{"formula": "Ni₉Zn₂Zr", "sg": "R3̄m", "xc": "r²SCAN", "E_f [eV atom⁻¹]": -0.15}
{"formula": "FeNi", "sg": "Pmma", "xc": "r²SCAN", "zz component of the Fe electric-field-gradient tensor in its principal axis system [×10²¹ V/m²]": -3.63, "asymmetry parameter of the electric field gradient at Fe": 0.32, "zz component of the Ni electric-field-gradient tensor in its principal axis system [×10²¹ V/m²]": 0.80, "asymmetry parameter of the electric field gradient at Ni": 0.30, "Ni quadrupolar coupling constant C_Q (absolute value) [MHz]": 3.15, "maximum nickel nuclear quadrupole resonance (NQR) frequency [MHz]": 1.60}
{"formula": "LaNaO₆Se₂", "sg": "P2₁/c", "xc": "r²SCAN", "electron effective mass along [010] [m0]": 1.2, "electron effective mass at 4° from the c axis [m0]": 1.6, "electron effective mass at 4° from the normal to the bc plane [m0]": 3.6}
{"formula": "La₂Mg₃Sr", "sg": "P4/mmm", "xc": "r²SCAN", "imaginary part of the interband dielectric function at 0.5 eV": 76, "imaginary part of the interband dielectric function at 0.75 eV": 46, "imaginary part of the interband dielectric function at 1 eV": 31, "imaginary part of the interband dielectric function at 1.25 eV": 26, "imaginary part of the interband dielectric function at 1.5 eV": 22, "imaginary part of the interband dielectric function at 2 eV": 15}
{"formula": "C₁₆H₁₀F₄O₂S₂", "sg": "C2/c", "xc": "r2SCAN+rVV10", "S quadrupolar coupling constant C_Q (absolute value) [MHz]": 26.0, "maximum sulfur nuclear quadrupole resonance (NQR) frequency [MHz]": 13.5}
{"formula": "MgNiSi₂", "sg": "P2₁/m", "xc": "r²SCAN", "electronic density of states at the Fermi level N(E_F) [per eV per atom]": 0.28}
{"formula": "YTaON2", "sg": "P-1", "xc": "r²SCAN", "binding energy per atom relative to free atoms (SOC included) [eV atom⁻¹]": 7.03}
{"formula": "Ag3Zn", "sg": "P4/mmm", "xc": "r²SCAN", "imaginary part of the interband dielectric function at 0.5 eV": 24, "imaginary part of the interband dielectric function at 0.75 eV": 19, "imaginary part of the interband dielectric function at 1 eV": 20, "imaginary part of the interband dielectric function at 1.25 eV": 10, "imaginary part of the interband dielectric function at 1.5 eV": 7.5, "imaginary part of the interband dielectric function at 2 eV": 2.0}
{"formula": "Ta6IrSb", "sg": "Pm-3", "xc": "r²SCAN", "imaginary part of the interband dielectric function at 3 eV": 21, "imaginary part of the interband dielectric function at 5 eV": 12}
{"formula": "HfTiAu2", "sg": "P4mm", "xc": "r²SCAN", "average Bader volume of Hf [Å^3]": 16.8, "average Bader volume of Ti [Å^3]": 12.2, "average Bader volume of Au [Å^3]": 21.7}
{"formula": "Zr2Pt9Ge", "sg": "P4/mmm", "xc": "r²SCAN", "density of states at the Fermi level with spin-orbit coupling [per eV per atom]": 0.21}
{"formula": "Br₁₂Pb₃Rb₅", "sg": "P6̄2m", "xc": "r2SCAN+rVV10", "volume per atom [Å^3/atom]": 36.9}
{"formula": "ClIV", "sg": "C2/m", "xc": "r2SCAN+U+rVV10", "conduction-band mass along the layers [m0]": 2.2, "density of states effective mass for electrons [m0]": 2.9, "effective density of states in the conduction band at room temperature [cm^-3]": 1.3e+20, "gap to the next-higher conduction band in the same spin channel [eV]": 0.01, "hole effective mass m_p* [m0]": 11, "hole effective mass parallel to the layers [m0]": 10}
{"formula": "GaSr₂Zn₂", "sg": "C2/c", "xc": "r²SCAN", "E_f [eV atom⁻¹]": -0.31}
{"formula": "Fe₂Ge₂Sr", "sg": "C2/m", "xc": "r²SCAN", "nearest-neighbour Fe–Ge distance [Å]": 2.45, "nearest-neighbour Sr–Ge distance [Å]": 3.20}
{"formula": "K2PdP2S6", "sg": "Pnma", "xc": "HSE", "calculated lowest direct bandgap [eV]": 2.24, "calculated band gap including spin-orbit coupling [eV]": 2.24}